{"compound": "w-aluminum nitride", "system": "Gd at the Al position (Gd_Al), neutral", "method": "HSE06 hybrid DFT", "separation between the gadolinium atom and each of its 3 nearest nitrogen atoms [Å]": 2.15, "harmonic gadolinium–nitrogen stretch constant for the 3 closest nitrogen atoms [eV/Å²]": 13.0, "separation between gadolinium and its 4th closest neighboring nitrogen atom [Å]": 2.21, "spring constant along the line from gadolinium to the 4th closest nitrogen atom [eV/Å²]": 9.7}